Computed values

GaAl3 (space group P21/m, No. 11)
functional: DFT-PBE
V/N: 17.0 Å^3/atom

SnSi3GeC3 (space group Cm)
functional: PET-MAD-S 1.6 (machine-learned potential)
V/N: 14.1 Å^3/atom

SrCaSbI (space group P4/mmm, No. 123)
functional: PBE+D4
V/N: 35.0 Å^3/atom

Y2LuScO6 (space group R3, No. 146)
functional: DFT-r2SCAN
V/N: 14.6 Å^3/atom

Cs2SiCl5F (space group I4mm)
functional: DFT (LDA)
V/N: 25.9 Å^3/atom

BeMgO2 (space group P3m1)
functional: MACE-MPA-0+D3(BJ) (machine-learned potential)
V/N: 9.5 Å^3/atom

ThGe2 (space group Cmcm)
functional: DFT-PBEsol
V/N: 22.8 Å^3/atom

MgZnRh4O8 (space group F-43m, No. 216)
functional: DFT (LDA)
V/N: 10.7 Å^3/atom

Mg4ZnCd2O7 (space group Cm, No. 8)
functional: DFT-PBE
V/N: 11.0 Å^3/atom

WMo3Se6Te2 (space group Pm, No. 6)
functional: PBE+D3(BJ)
V/N: 20.9 Å^3/atom

Ba4BiSb (space group I4mm, No. 107)
functional: PET-MAD-S 1.6 (machine-learned potential)
V/N: 43.7 Å^3/atom

GeSi2 (space group Imm2, No. 44)
functional: DFT-r2SCAN
V/N: 20.9 Å^3/atom